{"formula": "cubic ScNi2Cd", "sg": "Fm-3m, #225", "xc": "PBEsol", "atomic volume [A^3/atom]": 14.7}
{"formula": "V5Fe", "sg": "Cmmm", "xc": "PBEsol+DMFT", "largest screened d-shell local moment in the paramagnetic phase [Bohr magnetons]": 0.208, "largest unscreened (instantaneous) d-shell local moment [Bohr magnetons]": 1.888, "effective mass enhancement": 1.295}